Computed values

1. TiGe [Pnma], (210) surface: r²SCAN work function 4.35 eV
2. LiTi$_{3}$Rh$_{4}$ (0001) surface [R-3m]: r²SCAN work function 3.53 eV
3. CuCdIn$_{4}$ (100) surface [P4/mcc]: r²SCAN work function 4.16 eV
4. Y2Rh3Ge [R-3m], (0001) surface: r²SCAN work function 3.00 eV
5. YScAl [Cmcm], (031) surface: r²SCAN work function 3.14 eV
6. Mn$_{5}$Al (013) surface [P2/m]: r²SCAN work function 4.43 eV
7. YTi$_{4}$N$_{5}$ (105) surface [Immm]: r²SCAN work function 2.13 eV
8. BaTl8 [I4/mmm], (111) surface: r2SCAN+rVV10 work function 3.42 eV
9. ZrB [R-3m], (0001) surface: PBEsol work function 4.65 eV; vs measured: ZrB (Fm-3m): work function = 4.5 eV
10. Ag$_{2}$Au$_{5}$ (201) surface [C2/c]: r²SCAN work function 4.95 eV
11. Zr$_{4}$GaN$_{2}$ (20-21) surface [P6$_{3}$/mmc]: r²SCAN work function 3.51 eV
12. D022-TiGa$_{3}$ (101) surface: r²SCAN work function 4.52 eV
13. Nb$_{5}$S$_{4}$ (310) surface [I4/m]: r²SCAN work function 3.75 eV
14. Ba$_{3}$Au$_{4}$Ga$_{4}$ (112) surface [Immm]: r²SCAN work function 3.05 eV
15. Sc4AgZn3 [P4/mmm], (104) surface: r²SCAN work function 3.88 eV
16. Pt$_{2}$Cu$_{13}$ (1-21) surface [P-1]: r²SCAN work function 4.93 eV
17. WRh$_{3}$ (30-31) surface [P6$_{3}$/mmc]: r²SCAN work function 4.90 eV
18. W$_{2}$N (0001) surface [P6$_{3}$/mmc]: r2SCAN+rVV10 work function 5.81 eV
19. Pd$_{8}$Ga$_{2}$Te (031) surface [Imma]: r²SCAN work function 4.75 eV
20. Mg$_{2}$ZrSn (001) surface [P4/nmm]: r²SCAN work function 3.82 eV
21. Sb$_{3}$Te$_{2}$Se$_{2}$ (40-1) surface [C2/m]: r2SCAN+rVV10 work function 4.29 eV
22. TaFeSi$_{2}$ (110) surface [Immm]: r²SCAN work function 4.59 eV
23. PaOs (211) surface [Pm-3m]: r²SCAN work function 3.25 eV
24. TiTa$_{3}$Nb$_{2}$ (131) surface [Cmmm]: r²SCAN work function 4.65 eV